Formula, Symmetry, System, Functional, Remark, Result
GeSiO4, Fdd2, -, HSE06+BSE, -, Eb (lowest direct exciton) 1.294 eV; RI at 589 nm (incl. excitons) 1.618
HfTiNi2Cu2In2, I-4, -, DFT (PBEsol), -, formation enthalpy -0.18 eV atom⁻¹
InGaPSb, P3m1, -, DFT (r2SCAN), -, atomic volume 27.2 Å³ per atom
ScNi2Pt2Au, Imm2, +1.6% biaxial strain in the (001) plane, DFT (PBEsol), -, DOS within ~0.2 eV of EF 0.847 states/eV per atom; E_strained − E_unstrained 6.478 meV per atom; average in-plane stress (tensile positive) 4.355 GPa
CsCo2Se2, I4/mmm, -, MS-PBEl, doubtful: it relaxed to a cell whose proportions differ from the given one's by over 8%, magnetization M 0.96 μB/atom
CaLa3Pt2Si2, P1, -, BEEF-vdW, doubtful: it includes the strain energy of another functional's geometry, formation enthalpy -0.86 eV atom⁻¹
Hf10Si6C, P-31m, -, PET-MAD-S 1.6 (machine-learned potential), -, G_VRH 92.09 GPa; VRH-averaged elastic modulus E 225.2 GPa; second-order elastic constant C11 286.7 GPa; second-order elastic constant C12 80.93 GPa; second-order elastic constant C13 67.99 GPa; second-order elastic constant C33 223.0 GPa
Na2InBO4, I-4, -, DFT (PBEsol), -, G_VRH 32.96 GPa; VRH-averaged elastic modulus E 87.74 GPa; second-order elastic constant C11 173.2 GPa; second-order elastic constant C12 43.78 GPa; second-order elastic constant C13 79.11 GPa
Hf3ZrC2Te2, P3m1, -, hybrid DFT (HSE06), -, formation enthalpy -1.00 eV atom⁻¹
Ti3W3Al2C4, P3m1, +1.6% uniaxial strain along [0001], DFT (r2SCAN), -, "DOS within ~0.4 eV of EF 0.379 states/eV per atom; E_strained − E_unstrained 3.078 meV per atom; uniaxial stress (+ tensile, − compressive) 5.083 GPa"
ordered Sn0.5Ge0.5Se, Pm, +1.5% uniaxial strain along [010], HSE06@PBE, -, calculated energy gap 1.15 eV
CdBe7S5Se3, P3m1, -, vdW-DF2, -, effective mass of electrons 1.06 m₀
In3AlP2Sb2, Fmm2, -, DFT (r2SCAN), -, unit-cell parameter a 8.618 Å; lattice parameter b 8.690 Å; lattice constant c 12.26 Å; crystal density 4.899 g cm⁻³; average nearest-neighbor distance ⟨dNN⟩ 2.547 Å
In3Ga2As3Sb2, Imm2, -, DFT (r2SCAN), -, formation enthalpy -0.29 eV atom⁻¹
FeAu, R-3m, spins ferromagnetic, DFT (r2SCAN), -, atomic volume 15.1 Å³ per atom
Ruddlesden–Popper Sr3V2O7, I4/mmm, -, PBEsol+DMFT, -, largest long-lived d-shell local moment in the paramagnetic state 0.462 μ_B; max. instantaneous d moment 1.576 μ_B; quasiparticle mass enhancement 1.722
LiNiC2O6, R-3, -, mTASK, -, maximum spin magnetic moment on a single atom 2.106 μ_B
Fe6GaGe, P-6m2, -, PET-OMat-S (machine-learned potential), -, "second-order elastic constant C44 49.13 GPa; Poisson's ratio (Hill) 0.277; speed of sound (longitudinal, polycrystalline) 5.037 km s⁻¹; transverse acoustic velocity vT in polycrystalline form 2.799 km s⁻¹; Debye temperature from elastic constants 404.7 K"
TiV3Pb2Ge2, P3m1, -, r2SCAN+rVV10, -, DOS within ~0.2 eV of EF 0.763 states/eV per atom; spin polarisation in the vicinity of the Fermi level 37.37 %; maximum spin magnetic moment on a single atom 1.703 μ_B
La3BiSe2, P-3m1, -, DFT (r2SCAN), -, formation enthalpy -1.93 eV atom⁻¹
Au6InSb, Pmm2, +3% uniaxial strain along [100], MS0, -, calculated energy gap 0.00 eV
Ti7CoCu8, Pmm2, +3% uniaxial strain along [001], DFT (r2SCAN), -, atomic volume 13.8 Å³ per atom
HfTaGe, I4/mmm, -, HSE12s, without LO-TO splitting, ω_max(Γ) 241 cm-1
Cu4IrNiAl6, P4mm, -, hybrid DFT (HSE06), -, calculated energy gap 0.00 eV